Calculated properties

Compound; Symmetry; Case; Method; Remark; m_e* [mₑ]
Ba1 O9 Pb2 Sn3; P4/mmm; +4.5% [110] uniaxial strain, lateral dimensions fixed; r²SCAN+rVV10; -; 0.23
O6 Sn1 Sr1 Ti2; P4/mmm; -; GGA-PBEsol; doubtful; 0.59
Ge1 Hf1 O8 Ti1 Zr1; I-4; +0.8% (001) biaxial strain; r²SCAN; -; 2.58
O13 P2 Pb4 Sn2; Imm2; -; DFT-LDA; -; 0.24
Pb2HfZrO6; P4mm; +2% biaxial strain in the (100) plane; GGA-PBEsol; -; 0.33
Al3 Ga1 O6; Cm; -; r²SCAN; -; 0.37
Ag1 Al3 Li2 O6; C2/m; -2.4% (001) biaxial strain; PBE+D3(BJ); -; 0.47
Ge1 O8 Si3; C2/m; +1% (100) biaxial strain, out-of-plane dimension fixed; GGA-PBEsol; -; 0.41
Hf1 In2 Mg1 O6; P-3m1; uniaxially strained by +1.5% along [11-20]; GGA-PBEsol; -; 0.30
Al1 Ga1 O6 Sc2; Cm; -; DFT-LDA; -; 0.60
CuC5N3H4S; P21; at p = 4 GPa; r²SCAN+D3(BJ); doubtful; 2.69
Cs2 N1 O6 P1; Pm; +2% (100) biaxial strain, out-of-plane dimension fixed; WC; -; 1.07